Simulation summary

hexagonal GaN, gallium-site chromium (Cr_Ga), charge +1, spin 1, about C3v symmetry, nucleus: Ga with 4 N at 1.94 to 1.96 Å, 6.07 Å from the atom with the most spin, mean of 6 alike by PBEsol on HSE06 geometries => CQ(⁶⁹Ga) 4.22 MHz, spin density integrated over the atom's Voronoi cell 0.000 electrons
monoclinic HfO₂ (No. 14), nitrogen–hydrogen complex (Nᵢ–Hᵢ), charge -1, spin 1/2, about C1 symmetry, nucleus: Hf with 7 O at 2.05 to 2.36 Å and 1 N at 2.32 Å, 2.32 Å from the atom with the most spin by HSE06 (remark: this charge is never the stable one; the isotropic part lacks core polarization) => hafnium-177 hyperfine interaction tensor eigenvalue closest to zero 32.2 MHz, principal component of A(¹⁷⁷Hf) with the second-largest magnitude 32.3 MHz, largest-magnitude principal value of the ¹⁷⁷Hf hyperfine tensor 46.6 MHz
NiSi (No. 62), freestanding 0.56 nm (001) film, 8-atomic-layer slab, Si-terminated on both sides, unrelaxed spacing of 0.59 Å to the subsurface Ni layer by RPBE on rescaled r2SCAN geometries (remark: not checked against measurements) => per-atom excess energy E_exc vs. bulk (0 K) 0.450 eV atom⁻¹, (E − E_bulk)/A at 0 K (A the nominal surface area) 1.64 J m⁻²
gas-phase dissociative electron attachment e⁻ + HfCl(OMe)2 → Hf(OMe)2⁻ + Cl by r2SCAN-D4//ωB97X-D3(BJ) (remark: not checked against measurements) => 0 K thermochemical limit for the reaction 5.13 eV
HfO₂(001) thin-film capacitor (polar Pca21 phase, NiO₂-terminated LaNiO₃(001) electrodes, short-circuited), 8 cation planes thick, cubic perovskite LaNiO3 strained to fit the film, abrupt single-domain model, polarization counted from cubic fluorite by r2SCAN+rVV10 (remark: this method missed its lab check; the electrode is strained by up to 6.6%; an electrode reconstructed; a band edge is near the Fermi level in r2SCAN+rVV10, so carriers may spill into the film; includes any change in the interface's bonding) => change in electron barrier height on polarisation reversal (pointing away from the electrode minus towards it) 0.37 eV, Φn(P away from electrode) − Φn(P toward electrode), scaled to a thick film 0.39 eV, effective screening length λ 0.032 Å
zinc-blende SiGe, vacancy–carbon complex (V_Si–C_Si), an ordered alloy, charge +1, spin 1/2, about Cs symmetry, nucleus: C with 4 Ge at 2.07 to 2.09 Å, part of the defect, 2.07 Å from the atom with the most spin by HSE06 (remark: sensitive to the k-mesh) => principal ¹³C hyperfine coupling constant of smallest magnitude 21.9 MHz, intermediate-magnitude principal value of the ¹³C hyperfine tensor 22.7 MHz, ¹³C hyperfine principal value Azz (largest in magnitude) 37.8 MHz, core-polarization correction to the ¹³C Fermi-contact hyperfine coupling -5.04 MHz
a-In–Ga–Zn–O with cation ratio In:Ga:Zn = 5:1:6, O atom (bonded to 2 In and 2 Zn; 3.24 Å from the defect) at an O vacancy holding one H (charge +1; as H on metal; the missing O was bonded to 2 In and 2 Zn; nearest metals Zn at 1.9 Å, In at 2.0 Å, In at 2.2 Å, Zn at 2.4 Å and Zn at 3.0 Å) by LAK on r2SCAN geometries (remark: such values missed their lab check; a learned potential made the glass) => ¹⁷O quadrupole coupling C_Q (eQV_zz/h) 2.77 MHz
β-Ga₂O₃:Ce (C2/m) with [Ce] = 1.6×10²¹ cm⁻³ (4.17% of the Ga sites), uncharged dopants in a regular array, each next to 6 oxygen atoms, r2SCAN lattice as before doping, mirror-only site symmetry, SOC ignored by LAK on r2SCAN geometries (remark: not checked against measurements; dopant states pin the Fermi level, so the carrier count is an estimate) => Fermi level relative to the conduction band minimum 0.350 eV
wurtzite GaN with Sc on 16.7% of the cation sites, (0001) film at +3% biaxial strain, one quasi-random Ga40Sc8N48 cell by PBEsol (remark: the same calculation in HSE06 missed its lab check) => theoretical E_gap (counting any defect levels) 1.82 eV
Hf(NMe2)4 adsorbed on hydroxylated anatase TiO2(001), with 4.7 terminal OH per nm², not dissociated, surface concentration 0.78E14 cm-2 by HSE06-D3//r2SCAN+rVV10 (remark: not checked against measurements; the real surface's reconstruction is left out; at best metastable, as a reacted form is lower in r2SCAN+rVV10) => Ead (negative values indicate attraction to the surface) -1.93 eV
wurtzite AlN (P63mc), interstitial C, net spin 1 μB at charge -1 and 0 μB at charge -2, in a metastable form at charge -2 by DD-r2SCAN + one-dimensional multiphonon theory with HSE06 coupling (remark: such values missed their lab check badly, and real capture can be far faster) => direct MPE electron capture cross section at room temperature (initial charge -1) 2.9e-17 cm²
Al(CH₂CHCH₂)(CH₃)₂(ads) on IrAl(110) with Al/Ir termination by detailed balance with unit sticking on optB88-vdW//rev-vdW-DF2 (remark: the same calculation in rev-vdW-DF2 missed its lab check on binding energies; some starts fell apart, so it may be short-lived) => desorption rate constant at 200 °C, log10(k/s⁻¹) -7.5, desorption rate constant at 300 °C, log10(k/s⁻¹) -2.7, desorption rate constant at 400 °C, log10(k/s⁻¹) 0.6
Ga-Zn-O in the amorphous phase (Ga:Zn at. ratio 1:1), Ga atom (neighbours O at 1.84, 1.85 and 1.87 Å; nearest metal Zn at 2.58 Å; 1.48 Å from the defect) with the most spin in its sphere at an O vacancy (charge +1; the missing O was bonded to 2 Ga and 1 Zn; nearest metals Ga at 1.5 Å, Ga at 2.0 Å, Zn at 2.1 Å, Ga at 3.3 Å and Ga at 3.4 Å) by HSE06 on r2SCAN geometries (remark: a learned potential made the glass; this form is never the stable one in HSE06) => s-orbital spin population in the atom's PAW sphere 0.078 electrons, p-electron spin moment of the atom within its PAW sphere 0.118 electrons, d component of the site-projected spin magnetisation (PAW sphere) 0.017 electrons
BaNi₂Ge₂ (No. 139), r2SCAN-optimized geometry by LAK + Boltzmann transport with a constant mean free path (remark: not checked against measurements) => Δρ⊥/ρ0 (orbital, averaged over three axes, Bλ = 100 T·nm) 0.95 %, Δρ⊥/ρ0 (orbital, averaged over three axes, Bλ = 1000 T·nm) 25 %, orbital LMR at B × MFP = 100 T nm (mean of three axes) 0.37 %, orbital LMR at B × MFP = 1000 T nm (mean of three axes) 5.9 %
NiAl (No. 221), unsupported Ø 0.94 nm nanowire with [110] axial orientation, made, 24-atom Al₁₂Ni₁₂ repeat unit, axial transport at 300 K by PBEsol on rescaled r2SCAN geometries (remark: not checked against measurements) => ballistic Landauer conductance 8.40 G₀, specific ballistic conductance Gb/A 0.936 ×10¹⁵ S/m², ballistic G/A as a fraction of the bulk value 0.907, ratio of electrical conductivity to that of the bulk for a common constant relaxation time 0.687
amorphous Ga2O3, Ga atom (bonded to 5 O; to 4 O without the defect; 3.63 Å from the defect) at an O vacancy (charge +2; the missing O was bonded to 3 Ga; nearest metals Ga at 2.4 Å, Ga at 2.5 Å, Ga at 2.6 Å, Ga at 3.5 Å and Ga at 3.5 Å) by r2SCAN (remark: such values missed their lab check; a learned potential made the glass; includes a lasting rearrangement of the glass) => ⁷¹Ga NMR quadrupolar coupling parameter C_Q -14.2 MHz, η (EFG) 0.26
amorphous Al₂O₃ capped with amorphous ZrO₂, O atom (bonded to 4 Al at 1.85 to 1.91 Å; 4.5 Å from the defect's centre; 3.5 Å into the amorphous Al2O3 from the interface) at an O vacancy (charge +2; 5.2 Å into the amorphous Al2O3 from the interface) in a stack by HSE06 (remark: one small model of the interface; includes a wider rearrangement of the stack) => ground-state intrinsic atomic orbital charge q_IAO of O -0.86 e
Ta (No. 229), lead substitutional (Pb_Ta) by PBEsol + defect scattering theory => residual resistivity per atomic percent in the dilute limit 6.60 μΩ cm per at.%
a-In–Ga–Zn–O with cation ratio In:Ga:Zn = 2:1:1, O atom (neighbours In at 2.09 Å (which has 5 O), Ga at 2.11 Å (5 O), In at 2.28 Å (5 O), In at 2.31 Å (6 O); 2.58 Å from the defect) at an O vacancy (charge +1; the missing O was bonded to 3 In and 1 Ga; nearest metals In at 1.9 Å, In at 2.0 Å, Ga at 2.4 Å, In at 2.8 Å and Zn at 3.3 Å) by HSE06 on r2SCAN geometries (remark: not checked against measurements; a learned potential made the glass; it may ionize in a larger cell; this form is never the stable one in HSE06) => ¹⁷O isotropic hfcc -73.9 MHz, smallest-magnitude principal value of the ¹⁷O hyperfine tensor -64.8 MHz, ¹⁷O hyperfine principal value (intermediate in magnitude) -65.0 MHz, principal ¹⁷O HFCC (largest in magnitude) -91.9 MHz
β-Si3N4(0001) with 6.0 NH2 and 6.0 NH per nm², etch step (*N)SiF3 + HF(g) + NH3(g) → *NH + NH3(g) + SiF4(g) (HF breaking the last Si-N back bond, with NH3 as the proton's relay; once the site has reacted with 2 HF; the site also has a dative bond), 1.50 nm² cell by rev-vdW-DF2//r2SCAN+rVV10 (remark: not checked against measurements; the reference surface relaxed to a lower form) => E_ads of both molecules together before reaction (negative if bound) -1.25 eV, ΔE_rxn (separated reactants → separated products) -0.59 eV, final-state energy before desorption, relative to the separated reactants -1.78 eV, combined desorption energy of the two gas-phase products 1.19 eV
a-In–Ga–Zn–O with cation ratio In:Ga:Zn = 3:1:2, H atom (of a hydroxyl; nearest O at 0.988 and 1.84 Å; its O has Ga at 1.91 Å (which has 4 O), Zn at 1.92 Å (4 O)) at interstitial H (charge +1; as a hydroxyl; nearest metals Zn at 2.2 Å, Ga at 2.5 Å, Ga at 2.8 Å, Zn at 2.8 Å and In at 3.0 Å) by r2SCAN (remark: such values missed their lab check, which had only other elements; a learned potential made the glass) => ²H NMR quadrupolar coupling parameter C_Q 0.229 MHz, η (EFG) 0.04
a-In–Ga–Zn–O with cation ratio In:Ga:Zn = 1:3:2, O atom (of a hydroxyl; neighbours Ga at 1.87 Å (which has 5 O); H at 0.969 Å; 0.97 Å from the defect) at interstitial H (charge -1; as a hydroxyl; nearest metals Ga at 2.4 Å, Zn at 2.6 Å, In at 3.0 Å, Ga at 3.1 Å and Zn at 3.3 Å) by r2SCAN (remark: such values missed their lab check; a learned potential made the glass; metals trap two of the electrons, and in HSE06 such forms are almost never as stable as charge +1; includes a lasting rearrangement of the glass; the sign means little, as η is near 1) => ¹⁷O quadrupole coupling C_Q (eQV_zz/h) 7.10 MHz, η (EFG) 0.89
bare W(110) surface, tetrakis(dimethylamido)hafnium adsorbed on a full inhibitor layer of butanoic acid (bound by nPrCOOH → C4H7O* + O* + ½ H2; 4.0 per nm²), less one molecule per cell,, 1.48 nm² supercell by rev-vdW-DF2//r2SCAN+rVV10 (remark: not checked against measurements) => E_ads of the molecule (negative = bound) -1.09 eV
Cu (Fm-3m), under a constant hydrostatic pressure of 4 GPa, in tension along [111], other stresses relaxed, stress and strain counted from the hydrostatic state by RPBE => true stress σ at a tensile strain of 1% 1.99 GPa, true stress σ at a tensile strain of 2.5% 4.84 GPa, true stress σ at a tensile strain of 5% 9.13 GPa, true stress σ at a tensile strain of 7.5% 12.8 GPa, true stress σ at a tensile strain of 10% 15.8 GPa